DFT results

formula; symmetry; system; functional; remark; result
scheelite VLuO4; -; silicon substitutional on vanadium, growth conditions most conducive to defect formation; r2SCAN with HSE06 band edges; further charges may be stable; "energy of formation for net charge 0 with the electron chemical potential at the VBM 1.69 eV; energy of formation for net charge -1 with the electron chemical potential at the VBM 2.88 eV"
cubic Hf3N4; -; oxygen substitutional on nitrogen, host decomposition products as atomic reservoirs; r2SCAN with HSE06 band edges; further charges may be stable; "energy of formation for net charge +1 with the electron chemical potential at the VBM -0.01 eV; energy of formation for net charge 0 with the electron chemical potential at the VBM 1.93 eV"
wolframite TaInO4; P2/c; tantalum vacancy, growth conditions most conducive to defect formation; r2SCAN with HSE06 band edges; -; energy of formation for net charge +3 with the electron chemical potential at the VBM 4.08 eV
Ba2OSe; Pmn2_1; chlorine substitutional on oxygen, growth conditions most conducive to defect formation; r2SCAN+rVV10 with HSE06 band edges; further charges may be stable; "energy of formation for net charge +1 with the electron chemical potential at the VBM -2.15 eV; energy of formation for net charge 0 with the electron chemical potential at the VBM 0.73 eV"
Cd2Na14O9; P-3; antisite sodium on the cadmium sublattice, growth conditions most conducive to defect formation; r2SCAN with HSE06 band edges; further charges may be stable; energy of formation for net charge 0 with the electron chemical potential at the VBM 0.62 eV
Be2PN3; Cmc2_1; manganese substitutional on beryllium, growth conditions most conducive to defect formation; r2SCAN with HSE06 band edges; -; "energy of formation for net charge +3 with the electron chemical potential at the VBM -1.24 eV; energy of formation for net charge +2 with the electron chemical potential at the VBM -1.17 eV; energy of formation for net charge +1 with the electron chemical potential at the VBM -0.17 eV"
Ba4Sn3O10; I4/mmm; F on O's site, site 4e at 0 0 0.21, in the growth that favours it most; r2SCAN with HSE06 band edges; -; energy of formation for net charge 0 with the electron chemical potential at the VBM 0.74 eV
wolframite-type GaTaO4; P2/c; interstitial Ga, in the growth that favours it most; r2SCAN with HSE06 band edges; further charges may be stable; energy of formation for net charge +1 with the electron chemical potential at the VBM 0.73 eV
h-BN; P63/mmc; Re on B's site, in the growth that favours it most; r2SCAN+rVV10 with HSE06 band edges; -; energy of formation for net charge -3 with the electron chemical potential at the VBM 20.93 eV
Y2Ba2O5; C2/m; antisite yttrium on the barium sublattice, growth conditions most conducive to defect formation; r2SCAN with HSE06 band edges; further charges may be stable; "energy of formation for net charge +1 with the electron chemical potential at the VBM -2.75 eV; energy of formation for net charge 0 with the electron chemical potential at the VBM 1.56 eV"
BaTa2O6; P-31m; C on O's site, in the growth that favours it most; r2SCAN with HSE06 band edges; further charges may be stable; energy of formation for net charge +3 with the electron chemical potential at the VBM -2.60 eV
rutile HfO2; -; niobium substitutional on hafnium, growth conditions most conducive to defect formation; r2SCAN with HSE06 band edges; -; "energy of formation for net charge +1 with the electron chemical potential at the VBM -3.31 eV; energy of formation for net charge 0 with the electron chemical potential at the VBM 0.48 eV; energy of formation for net charge -1 with the electron chemical potential at the VBM 4.97 eV; energy of formation for net charge -2 with the electron chemical potential at the VBM 10.03 eV; energy of formation for net charge -3 with the electron chemical potential at the VBM 15.40 eV"
natrotantite (Ta4Na2O11); -; tungsten substitutional on tantalum, 6b site (0, 0, 0), under growth conditions most favorable to the defect; r2SCAN with HSE06 band edges; -; "energy of formation for net charge +1 with the electron chemical potential at the VBM -3.35 eV; energy of formation for net charge 0 with the electron chemical potential at the VBM 0.72 eV; energy of formation for net charge -1 with the electron chemical potential at the VBM 5.00 eV; energy of formation for net charge -2 with the electron chemical potential at the VBM 9.58 eV; energy of formation for net charge -3 with the electron chemical potential at the VBM 14.21 eV"
B-Ta2O5; -; chromium interstitial, growth conditions most conducive to defect formation; r2SCAN with HSE06 band edges; -; "energy of formation for net charge +4 with the electron chemical potential at the VBM -11.93 eV; energy of formation for net charge +3 with the electron chemical potential at the VBM -10.55 eV; energy of formation for net charge +2 with the electron chemical potential at the VBM -6.64 eV; energy of formation for net charge +1 with the electron chemical potential at the VBM -2.61 eV; energy of formation for net charge 0 with the electron chemical potential at the VBM 1.68 eV"
ZnCaOS; P6_3mc; antisite sulfur on the oxygen sublattice, growth conditions most conducive to defect formation; r2SCAN with HSE06 band edges; -; "energy of formation for net charge +1 with the electron chemical potential at the VBM 0.72 eV; energy of formation for net charge 0 with the electron chemical potential at the VBM 1.02 eV"
CdHgO2; R-3m; cadmium self-interstitial, host decomposition products as atomic reservoirs; r2SCAN with HSE06 band edges; further charges may be stable; energy of formation for net charge +2 with the electron chemical potential at the VBM 0.60 eV